Computed values

* In0.125Al0.875As0.625P0.375/GaAs0.9375P0.0625 on GaAs(001): HSE06+SOC conduction band discontinuity ΔEc (positive if higher in GaAs0.9375P0.0625) -0.006 eV, valence band discontinuity ΔEv (positive if higher in In0.125Al0.875As0.625P0.375) -0.621 eV, calculated energy gap of In0.125Al0.875As0.625P0.375 1.982 eV, calculated energy gap of GaAs0.9375P0.0625 1.354 eV
* Pd3P on 4H-SiC(000-1): r2SCAN with HSE06 band edges (remark: this method failed its lab check) n-type barrier height 1.07 eV, p-type barrier height 2.07 eV
* ScSe/Si(111) contact: DFT-r2SCAN specific interfacial energy 0.43 J/m^2
* orthorhombic V6Si5(010) deposited on cubic NaCl(100): r2SCAN+rVV10 with HSE06 band edges (remark: this method failed a lab check: a barrier's change between two metals on one substrate) n-type barrier height 2.11 eV, p-type barrier height 4.57 eV
* ScRu/GaN(000-1) contact: r2SCAN with HSE06 band edges (remark: this method failed its lab check) n-type barrier height 0.74 eV, p-type barrier height 2.41 eV
* crystalline Nb3WC4 deposited on HfO2: DFT-r2SCAN (remark: a learned potential made the glass) work function Φ of the detached electrode 3.745 eV, work of separation W_sep without relaxation 1.659 J/m^2
* cubic AlP(110) on a tetragonal CuAlS2(110) substrate, lattice match 2: r2SCAN+rVV10 with dielectric-dependent hybrid r2SCAN band edges (remark: not checked against measurements) valence band discontinuity ΔEv (positive if higher in AlP) 0.25 eV, conduction band discontinuity ΔEc (positive if higher in AlP) -0.63 eV
* orthorhombic PbZrO3(001) on a SnSe(010) [Cmcm] substrate: r2SCAN+rVV10 with HSE06 band edges valence band discontinuity ΔEv (positive if higher in PbZrO3) -1.83 eV, conduction band discontinuity ΔEc (positive if higher in PbZrO3) 1.21 eV
* TiO2(112) [I4_1/amd] on an orthorhombic Sr2Sn(001) substrate: r2SCAN+rVV10 with HSE06 band edges valence band discontinuity ΔEv (positive if higher in TiO2) -3.70 eV, conduction band discontinuity ΔEc (positive if higher in TiO2) -0.63 eV
* TaSi2/Si(001) contact, with C segregation: DFT-r2SCAN specific interfacial energy 1.66 J/m^2
* NbPd3/4H-SiC(0001) contact: DFT-r2SCAN specific interfacial energy 1.35 J/m^2
* ZrSi/BeTe(001) contact: DFT-r2SCAN specific interfacial energy 1.14 J/m^2